Calculated properties

Calculations on an antiparallel bilayer of CdCl2 on ZrSe2 with its upper layer shifted 7/12 of the cell's long diagonal from AbC CbA stacking (sites lettered from the bottom, anions in capitals, strained to a common lattice, AbC AcB is at 1/3) with r2SCAN+rVV10 (remark: not checked against measurements) yield an E − E(AbC AcB) of 14.72 meV per unit cell, an interlayer distance between facing atomic planes of 3.189 Å and a Δφ (electrostatic potential in vacuum, above minus below) of 47.2 mV.
Calculations on an In atom (in C6H18ClInSbSi2; bonded to Cl and Sb, and to 2 O of the surface) of the adsorbed product of the step O-InCl2* + Sb(SiMe3)3 → O-InCl(Sb(SiMe3)2)* + SiMe3Cl (earlier: InCl3 monomer binds at O-H and loses Cl as HCl) on OH-terminated α-cristobalite SiO<sub>2</sub>(101) bearing 4.9 single Si–OH groups per square nanometer (coverage 0.61 per nm²) with HSE06 ΔSCF on r2SCAN+rVV10 geometries (remark: not checked against measurements; the product may have lower forms; less sure, as electrons probably drifted into a level that the hole pulls down) yield an E<sub>B</sub>(In 3d5/2) − E<sub>B</sub>(In 3d5/2 of In bonded to 3 Cl in gas-phase InCl<sub>3</sub>) of -2.53 eV.
Calculations on clean 4H-SiC(11-20) after uptake of 3.7 HBr/nm² (1.07 nm² cell) with r2SCAN+rVV10 (remark: from a provisional projection) yield a ⟨ICOHP⟩ of intact C–Si back bonds, before modification, surface C sites taking up 1 added H of -8.53 eV and a mean ICOHP of the intact C–Si back bonds after modification, for surface C bonded to 1 added H of -7.33 eV.
Calculations on ZnTe (F-43m) with a substitutional lithium concentration of 1.1×10²¹ cm⁻³ (6.25% of the zinc sublattice) (periodic array of neutral dopants, at the undoped r2SCAN+rVV10 lattice, no spin-orbit coupling) with r2SCAN (remark: not checked against measurements) yield a VBM shift upon doping, with host-core alignment of 0.070 eV, a Bloch spectral weight of the VB edge of 98 %, a proportion of the VBM wavefunction residing on Li of 0.5 %, a ΔE<sub>C</sub> on doping (host-core aligned) of 0.164 eV, an unfolded weight at the conduction band edge E<sub>c</sub> of 92 % and a Li character of the CBM of 0.3 %.
Calculations on the point defect Pt<sub>Ga</sub> in wurtzite gallium mononitride (charge +1, spin 1, about Cs symmetry, nucleus: Ga with 4 N at 1.93 to 1.99 Å, 3.16 Å from the atom with the most spin, mean of 2 alike) with DD-PBE0 on HSE06 geometries (remark: the ground state is unsure; the isotropic part lacks core polarization) yield an A<sub>iso</sub>(⁶⁹Ga) of -9.99 MHz and an axial hyperfine coupling constant b of ⁶⁹Ga (with A∥ = a + 2b) of 0.46 MHz.
With binary-encounter-Bethe (BEB) theory on G0W0 levels//ωB97X-D3(BJ), we obtain for gaseous SnCl2(OMe) (name: dichloro(methoxo)tin) (remark: this method missed its lab check) a peak electron-impact total ionization cross section (TICS) of 15.4 Å².
Calculations on N interstitial migration in tungsten hemicarbide (W<sub>2</sub>C) [P-31m, #162] (at rest N takes a site of C and pushes that atom out) with r2SCAN (remark: not checked against measurements; the lowest interstitial has a host atom off its site, which may take a high barrier to reach; in the undisturbed crystal it would dissolve less, bind to vacancies more strongly and perhaps move faster; reaching this path from the most stable site may cost more) yield a classical energy barrier to three-dimensional migration (no ZPE) of 2.01 eV and an activation barrier for 3D migration including zero-point vibrational energy of 2.00 eV.
Calculations on the second transition state in the aqueous cleavage of the Si-O bond of Si-OH at a bridgehead of the cage Si(OSiH2O)3SiH (a cluster model of SiO2) by water (helped by H3PO4) (3 further explicit waters, etchant at 1 mol/L, associative path; at this point: Si-O breaks and 2 H transfers) with ωB97M-V/SMD//B3LYP-D4 yield a bond order (Wiberg) of the Si–O linkage to the departing fragment of 0.50, a central Si atomic charge (IAO) of 1.88 e and a q<sub>IAO</sub>(leaving O) of -0.80 e.
With ωB97M-V/SMD//B3LYP-D4, we obtain for the first transition state in the aqueous cleavage of the Si-N bond of SiF<sub>3</sub>-NHSiH<sub>3</sub> (a cluster model of silicon nitride) by water (1 further explicit water, in pure water, associative path; at this point: Si-O forms) a bond order (Wiberg) of the Si–N linkage to the departing fragment of 0.87, a central Si atomic charge (IAO) of 2.06 e, a q<sub>IAO</sub>(leaving N) of -1.22 e and a Wiberg bond index of the forming Si–O bond of 0.05.
Calculations on Pd migration by the vacancy mechanism in TaN [P-62m] (on Ta's site, paired with a vacancy of Ta) with r2SCAN yield a Bader charge on Pd in the most stable configuration of 0.16 e, a m_Pd, lowest-energy state of 0 Bohr magnetons, a relaxation volume in the lowest-energy state of -4.7 Å³ and a minimum Pd-N distance in the ground state of 2.22 Å.
With LDA on r2SCAN+rVV10 geometries, we obtain for a free-standing (001) film of 2 cation layers cut from polar orthorhombic (Pca21) ZrO2 (polar axis c, with 2 H2O taken up on each face per 27 Å² cell) (remark: not checked against measurements; it may have no barrier to the lower form; sensitive to the arrangement of H; only metastable) an electron potential energy in vacuum outside the positive polar surface minus that outside the negative one of -0.20 eV.
With HSE06//r2SCAN+rVV10, we obtain for Cu<sub>2</sub>O(111), initially unterminated, after 7.3 O/nm² were exchanged for 2 Cl each (1.24 nm² cell) (remark: a rebuilt layer, which a real surface needn't reach) a ΔV<sub>vac</sub> relative to the unmodified surface, referenced to the bulk-like potential in the slab interior of 1.59 eV.
Calculations on the reaction Sr-O + H2 → Sr-H + H-O of one molecule with one Sr-O bond in SrTiO<sub>3</sub> in the amorphous state (at one 2.59 Å bond picked as typical, with the attacked Sr bonded to 7 O, and the leaving O to 1 Ti and 3 Sr at angles of 89°, 97° and 110° to the bond) with r2SCAN+rVV10 (remark: a learned potential made the glass; reducing the cations instead may be far more favourable; the attacked bond doesn't fully break) yield a theoretical gamma-point energy gap of the simulation cell at the TS geometry of 2.84 eV and a theoretical HOMO–LUMO gap of the product cell at Γ of 2.92 eV.
With r2SCAN with HSE06 band edges, we obtain for the point defect Cu<sub>i</sub> in dizinc stannate (Zn<sub>2</sub>SnO<sub>4</sub>) [P4<sub>1</sub>22, #91] (remark: a lower state may be missing; less sure for a partly filled d or f shell; the host's gap may be too narrow) a (2+/+) CTL above the VBM of 1.76 eV and a (2+/+) CTL below the CBM of 1.51 eV.
Calculations on wurtzite AlN with In on 12.5% of the cation sites and La on 12.5% of the cation sites (stress-free, one quasi-random Al36In6La6N48 cell, uniform polarization reversal through the layered hexagonal structure) with HSE06 on r2SCAN+rVV10 geometries yield a theoretical electronic band gap (at the transition state) of 2.61 eV.
With transition-state theory on r2SCAN+rVV10, we obtain for one He atom in amorphous Sc2O3 (at one cell's bottleneck, in a ring of 5 Sc and 5 O atoms, centred 1.62 Å from the nearest atom of the undisturbed glass, closest contact He to O 2.03 Å) (remark: not checked against measurements; a learned potential made the glass; bonds of the glass change; uncertain by an order of magnitude or more; a real film may be far more permeable) a base-10 logarithm of the gas permeability of that cell in mol/(m·s·Pa) at 25 °C in the dilute limit of -43.2, a base-10 logarithm of the gas permeability of that cell in mol/(m·s·Pa) at 200 °C in the dilute limit of -32.2 and a base-10 logarithm of the gas permeability of that cell in mol/(m·s·Pa) at 400 °C in the dilute limit of -26.7.